| crystal | system | functional | remark | Ta–H bond length [Å] | smallest bond length d(Ta–Ta) [Å] | largest bonded Ta–Ta distance [Å] | tantalum–silicon bond distance to the adsorbate [Å] |
|---|---|---|---|---|---|---|---|
| bare Ta(110) | surface Ta atom (bonded to H and 10 Ta, and to Si of the adsorbate; level with the adsorbate-free surface's top heavy atom) beside reacted SiH2Cl2 (split into SiH (on Ta), H (on Ta) and 2 × Cl (on Ta)), coverage 0.81 per nm² | r2SCAN+rVV10 | other products may be lower | 2.02 | 2.76 | 3.58 | 2.51 |